DFT results

At the r2SCAN+U level, cubic perovskite strontium ferrate(IV) shows an unscreened plasma frequency of 3.49 eV, a vF,rms of 7.13 ×10⁵ m/s, a ρ0 × λ of 29.6 ×10⁻¹⁶ Ω m² and a current spin polarisation P of 100 %.